Computed values

Within r2SCAN + Landauer transport, the asymmetric 33.6° grain boundary (-2 -13 5)/(-3 -3 2) (Σ33) in fcc Rh (remark: this method missed its lab check) is found to have a RA of 0.474 fΩ m², a mean electron reflection probability for incidence from the ($\bar{2}$ $\bar{1}$3 5) grain of 53.5 %, a mean electron reflection probability for incidence from the ($\bar{3}$ $\bar{3}$ 2) grain of 50.6 % and a Landauer conductance per unit area of 1.099 ×10¹⁵ S/m².